CHCC* → CCC* + H* on Al/Cu-terminated η2-CuAl(001) (axes b < c < a)
functional: optB88-vdW//rev-vdW-DF2
remark: the same calculation in rev-vdW-DF2 missed its lab check
reaction barrier measured from the adsorbed reactant: 2.23 eV

Mg_In near the a-HfO₂/a-In₃GaZn₂O₈ interface, 1.1 Å into the amorphous In3GaZn2O8 from interface 2, at a site bonded to 6 O
functional: DFT (r2SCAN)
remark: one site in one model; involves a charge at which the stack's own anions bond to each other; not converged with the cell's size; the same calculation in HSE06 missed its lab check
effective U for charge state 0: -0.39 eV

α-quartz SiO2 [P3221], P on Si's site next to Sn on Si's site, net spin 1 μB at charge 0 and 0 μB at charge -1, in a metastable form at charge -1
functional: hybrid DFT (HSE06)
remark: such barriers missed their lab check, and real ones can be far lower
ΔE_b for electron capture, q = 0 (classical, from potential energy curves along the configuration coordinate): 0.20 eV
electron capture barrier from Marcus theory (initial charge state 0): 0.16 eV
Marcus barrier for hole capture in charge state -1: 2.25 eV

short-circuited Ru(0001)/Hf₀.₅Zr₀.₅O₂(111)/Ru(0001) capacitor with a polar Pca2_1 film, 6 cation planes thick, ordered alloy, hcp Ru strained to fit the film, abrupt single-domain model, polarization counted from cubic fluorite, with Mo in place of all the outermost cations and 1 O added for each outermost cation at its top interface
functional: LDA on r²SCAN+rVV10 geometries
remark: not checked against measurements; rough, as the potential in the film isn't linear; such voltages were far off in lab checks, mostly with the wrong sign
built-in voltage (Φ_Bn,top − Φ_Bn,bottom)/q at D = 0: 0.33 V